First-principles data

formula, case, theory, remark, thermochemical threshold at 0 K [eV]
gas-phase ion-pair formation e⁻ + AsCl2(NEt2) → AsCl2⁻ + NEt2⁺ (rearranged) + e⁻, -, PBE0-D3(BJ)//ωB97X-D3(BJ), not checked against measurements; a ground state's spin is unsure, 5.94
dissociative ionization of gaseous GaCl(OH2) by electron impact to give GaCl + H2O⁺ + 2 e⁻, -, r²SCAN-D4//ωB97X-D3(BJ), not checked against measurements, 12.68
ionizing collision of an electron with a free IrOBr4 molecule producing IrBr4 + O⁺ + 2e, -, CCSD(T)//ωB97X-D3(BJ), not checked against measurements; some of this molecule's thresholds have a large triples correction; a ground state's spin is unsure, 16.67
the gas-phase dissociative electron attachment e⁻ + CH2SiMe3 → SiMe3⁻ + CH2, parent molecule: trimethylsilylmethyl radical, PBE0-D3(BJ)//ωB97X-D3(BJ), not checked against measurements, 3.53
the gas-phase dissociative ionization e⁻ + IrCp(PH3) → Ir(PH3) + Cp⁺ + 2 e⁻, -, B2GP-PLYP-D3(BJ)//ωB97X-D3(BJ), not checked against measurements, 11.48
gas-phase ion-pair formation e⁻ + MoCp2Br2 → MoCp2Br⁺ + Br⁻ + e⁻, -, ωB97M-V//ωB97X-D3(BJ), not checked against measurements; a ground state's spin is unsure, 5.36
gas-phase dissociative ionization e⁻ + ZnEtF → ZnF + C2H5⁺ + 2 e⁻, -, r²SCAN-D4//ωB97X-D3(BJ), not checked against measurements, 11.08
electron-attachment-induced fragmentation of vapor-phase WH2Cl4 into WH2Cl3⁻ and neutral Cl, -, PBE0-D3(BJ)//ωB97X-D3(BJ), not checked against measurements, 0.52